Within HSE06-D3(BJ)//r2SCAN+rVV10, the reaction Mo(CO)6 → MoC6O6(NH2)* (in which the surface's Si-N bond parts, with what it took from the surface in brackets) on α-cristobalite SiO2(101) with a surface NH2 density of 4.9 nm⁻² (1.63 nm² cell) (remark: not checked against measurements; the slab has a lower form; the surface is metastable, as it has a lower form) is found to have a reaction energy before product desorption, relative to the separated reactants of -0.53 eV. The reaction Ru(tmm)(CO)3 → Ru(tmm)(CO)2* + CO* (Ru(tmm)(CO)3 = tricarbonyl(trimethylenemethane)ruthenium) at a full inhibitor layer of 1,3-diisopropylimidazol-2-ylidene (bound by IiPr → C9H15N2* + ½ H2; 1.9 per nm²), less one molecule per cell, on pristine Ru(0001) (1.57 nm² cell) was studied in r2SCAN+rVV10 (remark: not checked against measurements), where its reaction energy before product desorption, relative to the separated reactants equals -4.20 eV.